{"compound": "Li2VAlO4", "space_group": "Pmmn", "system": "(100) surface, 10.1 Å film", "method": "r2SCAN+D3(BJ)", "total magnetic moment per atom [μB per atom]": 0.2}
{"compound": "Cs2PtCl3F3", "space_group": "Fmm2", "system": "neutral Pt monovacancy, 36-atom cell, from the pure elements", "method": "DFT (r2SCAN)", "remark": "doubtful: the cell's symmetry or starting geometry may have kept it from a lower structure", "ΔEf [eV]": 5.6}
{"compound": "Ni2CuSn", "space_group": "Ama2", "system": "(010) surface, 9.2 Å film", "method": "DFT-PBEsol", "electron work function [eV]": 4.6}
{"compound": "GeSiCSn", "space_group": "P3m1", "system": "(11-20) surface, 3.7 Å film", "method": "PET-OMAD-S (machine-learned potential)", "surface energy σ [J m⁻²]": 0.9}